Si6GeC5 (Cm); PBE (remark: doubtful: it includes the strain energy of another functional's geometry); formation energy referenced to the Imm2 phases of SiGe and SiC: 96.11 meV atom⁻¹